Calculated properties

compound, space group, functional, formation energy [eV atom⁻¹]
PtSe2Sr, "P4/mbm, tetragonal", r²SCAN, -1.30
CdHgP4, "Pc, monoclinic", r²SCAN+rVV10, -0.09
K2LuScS4, P2/c, HSE06, -1.99
Nb4NiP, "P4/mcc, tetragonal", r²SCAN+rVV10, -0.51
La2Ni2I, P-1, r²SCAN, -0.78
S2SeZr, "Pm, monoclinic", r²SCAN+rVV10, -1.38
Mg2Se5Zn3, "I-4m2, tetragonal", r²SCAN, -1.08
Bi4SI2, C2/m, r²SCAN+D4, -0.23
LiBaH3, Pm-3m, r²SCAN, -0.63
AuPbRa2, "Fm-3m, cubic", PBEsol, -0.44
thiospinel CuTi2S4, Fd-3m, r²SCAN, -1.37
HKPbS2, "R3m, rhombohedral", r²SCAN+rVV10, -0.73
NaAlSiTe4, I222, r²SCAN+rVV10, -0.50
CsF3Sn, "R3c, rhombohedral", rev-vdW-DF2, -2.61
BeN4Ti3, "R3m, rhombohedral", r²SCAN, -1.68
C2HfN4, "C2/m, monoclinic", r²SCAN+D4, -0.57